Formula  System  Theory  Remark  log₁₀[k_∞(100 °C)/(cm³ molec⁻¹ s⁻¹)]  log₁₀[k_∞(200 °C)/(cm³ molec⁻¹ s⁻¹)]  log₁₀[k_∞(300 °C)/(cm³ molec⁻¹ s⁻¹)]  log₁₀[k_∞(400 °C)/(cm³ molec⁻¹ s⁻¹)]
the gas-phase ligand exchange MoCp(CO)2(NO) + AlH3 → MoH(CO)2(NO) + AlH2Cp  -  transition-state theory with Eckart tunneling on PBE0-D3(BJ)//ωB97X-D3(BJ)  not checked against measurements; in ωB97M-V at 300 °C it's limited by the products' separation, so only an upper bound; one step's saddle wasn't found in DFT  -37.9  -31.3  -26.9  -23.8
gas-phase reaction Al(CH3)3 + Si(OH)(CH3)(OSiH3)2 → Al(OSi(CH3)(OSiH3)2)(CH3)2 + CH4  second reactant: a molecular model of a silanol beside a methyl; surface modeled: a low-k organosilicate  transition-state theory with Eckart tunneling on ωB97M-V//ωB97X-D3(BJ)  not checked against measurements; overstated, as the saddle lies below the reactants  -12.7  -13.4  -13.9  -14.2
the gas-phase abstraction MoO2I2 + H → MoO2I + HI  -  transition-state theory with Eckart tunneling on ωB97M-V//ωB97X-D3(BJ)  not checked against measurements; in ωB97M-V at 300 °C it's limited by collisions, so only an upper bound; part of the path wasn't followed, so the barrier may be higher; a far lower saddle may exist; overstated, as the saddle lies below the reactants  -8.7  -8.6  -8.6  -8.5
gas-phase reaction Si(CH3)3(NHSi(CH3)3) + SiCl(OSiH3)3 → SiCl(CH3)3 + Si(CH3)3(NHSi(OSiH3)3)  second reactant: a molecular model of a chloride; surface modeled: silica  transition-state theory with Eckart tunneling on PBE0-D3(BJ)//ωB97X-D3(BJ)  not checked against measurements; part of the path wasn't followed, so the barrier may be higher  -30.1  -27.8  -26.2  -25.1
gas-phase oxidative addition of NH₃ to RhH(CO)₃ to form RhH₂(NH₂)(CO)₃  -  transition-state theory with Eckart tunneling on PW6B95-D3(BJ)//ωB97X-D3(BJ)  the same calculation in ωB97M-V missed its lab check on rates; may be far slower at low pressure  -35.9  -31.1  -27.9  -25.7
gas-phase reaction CH3C(O)OH + Si(OCH3)(OSiH3)3 → CH3OH + Si(OSiH3)3(OC(O)(CH3))  second reactant: a molecular model of a methoxy group; surface modeled: silica  transition-state theory with Eckart tunneling on ωB97M-V//ωB97X-D3(BJ)  not checked against measurements  -21.3  -20.5  -19.9  -19.5
gas-phase ligand exchange Ir(Me-amd)(CO)2 + BH3 → IrH(CO)2 + BH2N(C(CH3)(NCH3))(CH3)  Me-amd: N,N'-dimethylacetamidinate  transition-state theory with Eckart tunneling on r2SCAN-D4//ωB97X-D3(BJ)  not checked against measurements; in ωB97M-V at 300 °C it's limited by the products' separation, so only an upper bound; overstated, as the saddle lies below the reactants; the pair may be trapped as a complex  -11.5  -10.5  -9.9  -9.6
gas-phase oxidative addition of CH₃CH₂I to Ni(CO)₃ to form Ni(C₂H₅)I(CO)₃  -  transition-state theory with Eckart tunneling on PW6B95-D3(BJ)//ωB97X-D3(BJ)  the same calculation in ωB97M-V missed its lab check on rates; may be far slower at low pressure; backside and radical paths weren't searched  -27.9  -25.1  -23.2  -21.9
the gas-phase reaction SiCl(CH3)3 + Si(NH2)(OSiH3)3 → Si(CH3)3(NH2) + SiCl(OSiH3)3  second reactant: a molecular model of an amino group on oxide; surface modeled: silicon oxynitride  transition-state theory with Eckart tunneling on ωB97M-V//ωB97X-D3(BJ)  not checked against measurements  -28.7  -26.4  -24.8  -23.7
SiCl₃ + HCl abstraction channel of the gas-phase Cl + SiHCl₃ reaction  -  transition-state theory with Eckart tunneling on CCSD(T)//ωB97X-D3(BJ)  this method's rates of abstraction were about tenfold off measurements; overstated, as the saddle lies below the reactants  -11.5  -11.4  -11.4  -11.3
metathesis reaction Rh(CH₂CHCH₂)(CO)₂ + AlCl₃ → RhCl(CO)₂ + Al(CH₂CHCH₂)Cl₂ in the gas phase  -  transition-state theory with Eckart tunneling on PW6B95-D3(BJ)//ωB97X-D3(BJ)  not checked against measurements; in ωB97M-V at 300 °C it's limited by the products' separation, so only an upper bound; overstated, as the saddle lies below the reactants  -30.3  -25.5  -22.4  -20.2
the gas-phase reaction HfI4 + Si(OH)(NH2)3 → Hf(OSi(NH2)3)I3 + HI  second reactant: a molecular model of a silanol on nitride; surface modeled: silicon nitride  transition-state theory with Eckart tunneling on PW6B95-D3(BJ)//ωB97X-D3(BJ)  not checked against measurements; another of the model's groups binds in the highest saddle, which may lie too low; overstated, as the saddle lies below the reactants  -9.8  -10.8  -11.7  -12.4